{"compound": "Nb3CoIr2Al6", "space_group": "Cmmm, No. 65", "method": "HISS", "near-Fermi-level density of states (DOS, window half-width ≈ 0.4 eV) [states/eV per atom]": 0.220}
{"compound": "NbWRu6Si4", "space_group": "I4/mmm, No. 139", "method": "WC", "near-Fermi-level density of states (DOS, window half-width ≈ 0.4 eV) [states/eV per atom]": 0.503}
{"compound": "BaSrAu4Ag2Zn4", "space_group": "C2/m, No. 12", "system": "at p = 6 GPa", "method": "r2SCAN+SOC", "near-Fermi-level density of states (DOS, window half-width ≈ 0.4 eV) [states/eV per atom]": 0.312}
{"compound": "CaIn2Si2", "space_group": "C2/m", "method": "HSE06", "near-Fermi-level density of states (DOS, window half-width ≈ 0.4 eV) [states/eV per atom]": 0.093}